Simulation summary

When SbFeO3 (space group R3m, rhombohedral) is calculated with r2SCAN, the lattice constant a is 5.633 Å, the lattice constant c is 7.121 Å, the density is 5.745 g/cm³, the mean distance to the nearest neighbour is 1.940 Å, the shortest distance from Fe to its first shell of neighbours is 1.918 Å and the longest distance from Fe to its first shell of neighbours is 1.918 Å.

When PbSiGe2 (space group P-4m2, tetragonal) (uniaxial [100] strain of +1.2%) is calculated with LDA, the energy relative to the unstrained cell is 1.068 meV/atom and the uniaxial stress, positive in tension is 1.158 GPa.

We ran PBE on YGaSc2Al2N6 (space group C2, monoclinic) (under 4 GPa) and found that its electron effective mass is 0.41 m_e.

We ran PBEsol on SrTiO3 (space group R3m) (remark: doubtful) and found that its hole mass (harmonic mean over directions) is 1.121 m_e.